First-principles data

compound & symmetry & case & method & remark & isotropic ¹¹⁵In hyperfine coupling a [MHz] & axial ¹¹⁵In hyperfine coupling b (A∥ = a + 2b) [MHz] \\
\hline
bixbyite In2O3 & Ia-3 & Cd on In's site, charge 0, spin 1/2, on the In site with 6 O at a mean 2.19 Å, about C2 symmetry, nucleus: In with 6 O at 2.17 to 2.19 Å, 2.19 Å from the atom with the most spin, mean of 2 alike & r2SCAN on HSE06 geometries & the isotropic part lacks core polarization & -68.4 & 1.19 \\